DFT results

r2SCAN+D4 run on WXeOF6 (P1, triclinic) finished: calculated smallest direct gap = 4.06 eV
r2SCAN+U run on FeBaF4 (Cmc2_1, orthorhombic) finished: calculated density = 4.88 g/cm^3, energy relative to competing phases = -9 meV atom⁻¹ [measured: density = 4.74 g/cm³]
HSE06 run on Sn4InCs3 (Cmcm, orthorhombic) finished: calculated smallest direct gap = 1.17 eV
r²SCAN run on TiFe6Ge6 (P6/mmm) finished: net magnetization = 0.00 Bohr magnetons per atom
r2SCAN+U run on BiCeBa2O6 (C2/m, monoclinic) finished: cell volume per atom = 16.9 Å³ per atom
r²SCAN run on InV2N (P6_3/mmc, hexagonal) finished: compression modulus = 134 GPa
r2SCAN+rVV10 run on FeZr2Hf3Sb3 (P-62m, hexagonal) finished: maximum on-site magnetic moment = 2.17 μ_B, saturation magnetisation μ_0M_s = 0.00 T, absolute value of the spin polarization at EF = 0.0 %, energetic preference for ferromagnetism over the lowest-lying alternative ordering = -28.9 meV per magnetic atom
r²SCAN run on ScNiAl2 (Cmcm) finished: E_f = -0.69 eV atom⁻¹